First-principles data

Task: estimate the r²SCAN result for interstitial H in Fe2MnGe (Cmcm).
Answer: binding energy of one added H atom 0.00 eV, volume that one added H atom takes up -0.3 Å³, change of the cell's net moment with one H atom added -1.08 μB and net moment lost on adding one H atom 1.08 μB